Computed values

compound, symmetry, case, method, remark, result
atomistic model 2 of GeO2 on the (001) surface of germanium, -, "O dangling bond (backed by one Ge) (charge -1; 4.4 Å into the amorphous GeO2 from the interface; nearest its centre are O at 0.0 Å, Ge at 1.7 Å and Ge at 1.9 Å) in a stack", PBEsol on HSE06 geometries, atoms' shifts narrowly missed their lab check; one small model of the interface, "initial-state O 1s BE with the defect minus that without it, for one atom 0.0 Å from the defect center -0.58 eV; initial-state Ge 2p BE with the defect minus that without it, for one atom 1.7 Å from the defect center -0.37 eV; initial-state Ge 2p BE with the defect minus that without it, for one atom 1.9 Å from the defect center -1.07 eV; defect-induced initial-state O 1s binding-energy shift for one atom 2.5 Å from the defect center (lower-valued of 2 site types at that distance) -1.50 eV; defect-induced ΔE_B(O 1s) (initial state, one atom 2.5 Å from the defect center, higher of 2 distinct values there) -1.16 eV; initial-state Ge 2p BE with the defect minus that without it, for one atom 2.8 Å from the defect center -0.77 eV"
clean W(110) surface, -, "O atom (bonded to 3 W of the surface) of the adsorbed product of the step OH* → O* + H* (earlier: OH is adsorbed alone), coverage 0.88 per nm²", r2SCAN+rVV10, the product may have lower forms, shortest O(adsorbate)–W(surface) bond length 2.02 Å; maximum O–W bond distance to the substrate 2.09 Å; Δz above the uppermost heavy atom of the adsorbate-free surface 1.2 Å
monoclinic ZrO2, P21/c, "Pd on Zr's site, charge -1, spin 1/2, about C1 symmetry, nucleus: O with 1 Pd at 1.97 Å and 2 Zr at 2.03 to 2.13 Å, 1.97 Å from the atom with the most spin", r2SCAN on HSE06 geometries, -, e²qQ/h for ¹⁷O -5.74 MHz; atomic spin population (Voronoi partitioning) 0.015 electrons
shorted capacitor of polar (Pca21) Hf0.5Zr0.5O2 (001) on Ti-ended TiN(111) and under Ta-ended TaN(111), -, "8 cation planes thick, ordered alloy, rock-salt TiN and rock-salt TaN strained to fit the film, abrupt single-domain model, polarization counted from cubic fluorite, polarized toward the top interface, planes counted from the interface that the polarization points away from", r2SCAN+rVV10, not checked against measurements, average cation Bader charge in cation layer 7 2.66 e; average cation Bader charge in cation layer 8 2.16 e
SiH2N(CH3)2–H bond-breaking step SiH3N(CH3)2* → SiH2N(CH3)2* + H* on Si-terminated CoSi2(111) with 3.4 acac nm⁻² preadsorbed, -, "1.49 nm² cell, acac: acetylacetonate", optB88-vdW//rev-vdW-DF2, "the same calculation in rev-vdW-DF2 missed its lab check on clean surfaces' barriers; the layer has a lower arrangement that the search missed; the surface itself rearranges; counts from the reactant's rearranged layer; the top may be too high, as its layer is in a higher form than the reactant's; the clean surface was searched harder than the layer; it binds differently on the clean surface; the clean surface's cell may differ in width; the clean surface's value is doubtful", "change in transition-state energy from the clean surface, with both energies relative to the gas 1.16 eV"
"indium zinc oxide (amorphous, 1 In per 2 Zn)", -, "O atom (bonded to 1 In and 3 Zn; 3.32 Å from the defect) at an O vacancy holding one H (charge -1; as H on metal; the missing O was bonded to 2 In and 2 Zn; nearest metals Zn at 1.9 Å, In at 1.9 Å, Zn at 2.4 Å, In at 2.6 Å and Zn at 3.0 Å)", LAK on r2SCAN geometries, "such values missed their lab check; a learned potential made the glass; it may ionize in a larger cell; metals trap two of the electrons, and in HSE06 such forms are almost never as stable as charge +1", ¹⁷O QCC (C_Q) 1.98 MHz
gas-phase ligand exchange Rh(Me-amd)(CO)2 + Zn(C2H5)2 → Rh(C2H5)(CO)2 + Zn(Me-amd)(C2H5), -, "Me-amd: N,N'-dimethylacetamidinate", ωB97X-D3(BJ), -, ΔS_rxn at 298 K and 1 bar 0.3 J/(mol K); zero-point energy correction to the reaction enthalpy -3.8 kJ mol⁻¹
bare silicon (001) surface with a 2×1 reconstruction, -, "band of the Ge-Si stretch of SiH bonded to two Cl and Ge (one mode per cell) at the reacting site after the step SiH2Cl2(g) → SiHCl2* + H* (at the two atoms of one dimer (bare Ge and bare Ge)), 2.4 nm² cell", rev-vdW-DF2, not checked against measurements; the product may have lower forms, out-of-plane IR intensity per cell 0.3 km/mol
OH-terminated α-cristobalite SiO2(101) bearing 4.9 single Si–OH groups per square nanometer, -, "S atom (in FeHS; bonded to H and Fe; accepting an H bond from O) of the adsorbed product of the step O-Fe(C5H5)* + H2S → O-Fe(SH)* + CpH (earlier: FeCp2 binds at O-H and loses Cp as CpH), coverage 0.61 per nm²", r2SCAN ΔSCF on r2SCAN+rVV10 geometries, not checked against measurements; the product may have lower forms, initial-state contribution to the sulfur 2p3/2 chemical shift from sulfur with 2 bonded hydrogen neighbours in H2S vapour -0.33 eV
molybdenum sulfide (MoS2), -, "S PKA, 2H polytype, bonded to 3 Mo, 150-atom cell at 0 K, at r2SCAN+rVV10's lattice, kicked along [0.7 0.3 -1 0.48], 31° from pointing at a bonded neighbour, on a line that passes 0.8 Å from the S atom 4.4 Å ahead, one trajectory after a recoil of 51.4 eV", r2SCAN molecular dynamics, -, distance of the primary knock-on atom (PKA) from its initial position at 38.92 fs 4.15 Å; distance of the primary knock-on atom (PKA) from its initial position at 58.26 fs 5.31 Å; distance of the primary knock-on atom (PKA) from its initial position at 87.22 fs 6.13 Å; distance of the primary knock-on atom (PKA) from its initial position at 134.12 fs 6.22 Å; distance of the primary knock-on atom (PKA) from its initial position at 197.11 fs 6.90 Å; distance of the primary knock-on atom (PKA) from its initial position at 296.11 fs 6.86 Å
4H-SiC, -, "As-vacancy pair (As_Si–V_Si), in its lowest form at each charge", hybrid DFT (HSE06), not checked against measurements, "lowest principal value of the elastic dipole tensor for q = -2, E_F = E_VBM (positive = expansive) 3.1 eV; intermediate principal value of the elastic dipole tensor (positive = expansive) for charge state -2, Fermi level at the VBM 7.8 eV; elastic dipole tensor, max. principal value (q = -2, E_F at VBM, > 0 for expansion) 14.7 eV"
rock-salt MgO, -, "B-Ga pair (B_Mg–Ga_Mg), charge +1, spin 1/2, about Cs symmetry, nucleus: B with 3 O at 1.53 Å and 3 Mg at 2.53 Å, part of the defect and with the most spin", PBEsol on HSE06 geometries, this charge is never the stable one, a_iso(¹¹B) 540 MHz; A_dip(¹¹B) (A∥ = A_iso + 2A_dip) 29.7 MHz; nuclear quadrupole coupling constant of ¹¹B -0.65 MHz; atomic spin population (Voronoi partitioning) 0.532 electrons
the reaction CCHCHC(O)CCHCHC* → CCHCHCCCHCHC* + O* on Pt(111), -, -, harmonic transition-state theory on optB88-vdW//rev-vdW-DF2, the same calculation in rev-vdW-DF2 missed its lab check on barriers, "log10 of the forward rate constant in s⁻¹ at 200 °C 0.3; log10 of the forward rate constant in s⁻¹ at 300 °C 2.6; log10 of the forward rate constant in s⁻¹ at 400 °C 4.2; log10 of the reverse rate coefficient in s⁻¹ per surface site at 300 °C, for unit coverages of the reacting species 4.0"
amorphous In-Ga oxide (In:Ga = 1:1), -, "O atom (bonded to 1 In and 2 Ga; 2.89 Å from the defect) at an O vacancy with one H 2.5 Å away (charge -1; as H on metal; the missing O was bonded to 3 In; the metals nearest to the vacant site are In at 1.6 Å, In at 1.9 Å, In at 2.2 Å, Ga at 3.2 Å and In at 3.5 Å)", DFT (r2SCAN), "not checked against measurements; a learned potential made the glass; metals trap two of the electrons, and in HSE06 such forms are almost never as stable as charge +1; without the cell's charged background, about 0.2 eV higher per unit of positive charge; with the core hole its sign may differ", "initial-state O 1s core-level binding energy shift relative to the O average in the defect-free film -0.41 eV; O 1s binding energy shift in the initial-state approximation, relative to the same atom without the defect -0.24 eV"
amorphous oxide with a metal composition of In:Ga:Zn = 1:3:2, -, "O atom (bonded to 2 Ga and 1 Zn; 2.84 Å from the defect) at interstitial H (charge +1; as a hydroxyl; nearest metals Zn at 2.3 Å, Ga at 2.3 Å, Zn at 2.8 Å, Ga at 2.9 Å and Ga at 3.0 Å)", HSE06 on r2SCAN geometries, such values missed their lab check; a learned potential made the glass; includes a lasting rearrangement of the glass, ¹⁷O QCC (C_Q) 5.96 MHz
NbF4(PH3) + F⁺ + 2e⁻ channel in the electron ionization of gas-phase NbF5(PH3), -, -, CCSD(T)//ωB97X-D3(BJ), not checked against measurements, 0 K thermochemical limit for the reaction 22.69 eV
"indium zinc oxide (amorphous, 1 In per 3 Zn)", -, "Zn atom (bonded to 4 O; 2.64 Å from the defect) at an O vacancy holding one H (charge -1; as H on metal; the missing O was bonded to 2 In and 1 Zn; nearest metals Zn at 1.9 Å, In at 2.1 Å, In at 2.2 Å, Zn at 2.6 Å and Zn at 2.9 Å)", DFT (r2SCAN), "such values missed their lab check; a learned potential made the glass; it may ionize in a larger cell; metals trap two of the electrons, and in HSE06 such forms are almost never as stable as charge +1", nuclear quadrupole coupling constant C_Q of ⁶⁷Zn 18.2 MHz; quadrupole asymmetry parameter η 0.81
β-Si3N4(0001) with 6.0 NH2 and 6.0 NH per nm², -, "band of the twist of CH2 bonded to C and N (mixed with the rock of CH3 bonded to C; the lower in wavenumber of 2 such; one mode per cell) at the reacting site before the step N-Hf(NH2)(NEtMe)2* + NH3 → N-Hf(NH2)2(NEtMe)* + HNEtMe (earlier: Hf(NEtMe)4 binds at N-H and loses NEtMe as HNEtMe, then NH3 replaces the grafted group's NEtMe with NH2, releasing HNEtMe), 1.5 nm² cell", DFT-PBEsol, not checked against measurements, out-of-plane IR intensity per cell 0.2 km/mol
amorphous GeSe, -, "reaction Ge-Ge + HCl → Ge-Cl + H-Ge of one molecule with one Ge-Ge bond, at one 2.6 Å bond picked for a low transition state, with the attacked Ge bonded to 3 Se and 1 Ge, and the leaving Ge to 2 Se and 1 Ge at angles of 92° and 93° to the bond", r2SCAN+rVV10, a learned potential made the glass, "calculated E_g(Γ) before the molecule arrives 1.00 eV; calculated cell bandgap at the Γ point with the molecule adjacent, prior to reaction 1.07 eV"
diffusion of the pair of substitutional S and a vacancy on Al sites along the coincidence interface of Al3Sc(111) with Si-terminated 3C-SiC(111), -, "matched at 4:13 surface cells, rotated by 13.9°, SiC strained by 4.1% and 4.1%", DFT-PBEsol, the same calculation in r2SCAN missed its lab check; an idealized interface; a lower path may exist, "diffusion barrier along [10-1] 1.83 eV; diffusion barrier along [-12-1] 1.83 eV; minimum migration barrier over directions, relative to the bulk value 0.48 eV; migration barrier in the easiest direction minus the bulk's, plus the segregation energy -1.27 eV"
NiAl, Pm-3m, "K migration by the vacancy mechanism, on Al's site, paired with a vacancy of Al", PBEsol on r2SCAN geometries, not checked against measurements; in the lowest pair an atom of Ni has filled the Al vacancy and left its own site empty, binding energy of the solute–vacancy pair (positive values mean binding) 0.94 eV
gas-phase reaction Ti(NCO)(OMe)3 → Ti(OMe)3 + NCO, -, -, a collision-limit estimate on PBE0-D3(BJ), not checked against measurements, log10 of the upper limit to the high-pressure-limit rate constant (s⁻¹) at 200 °C -27.0; log10 of the upper limit to the high-pressure-limit rate constant (s⁻¹) at 300 °C -18.9; log10 of the upper limit to the high-pressure-limit rate constant (s⁻¹) at 400 °C -13.2
the gas-phase dissociative electron attachment e⁻ + As(NEtMe)2(OH) → As(NEtMe)2⁻ + OH, -, -, ωB97M-V//ωB97X-D3(BJ), not checked against measurements, 0 K thermochemical limit for the reaction 2.79 eV
amorphous In-Ga-Zn oxide (In:Ga:Zn = 2:3:1), -, "Zn atom (bonded to 5 O; 2.13 Å from the defect) at an O vacancy holding one H (charge -1; as H on metal; the missing O was bonded to 2 In, 1 Ga and 1 Zn; nearest metals In at 2.1 Å, Zn at 2.1 Å, Ga at 2.3 Å, In at 2.9 Å and Ga at 3.4 Å)", DFT (r2SCAN), "such values missed their lab check; a learned potential made the glass; it may ionize in a larger cell; metals trap two of the electrons, and in HSE06 such forms are almost never as stable as charge +1", nuclear quadrupole coupling constant C_Q of ⁶⁷Zn -15.1 MHz; quadrupole asymmetry parameter η 0.38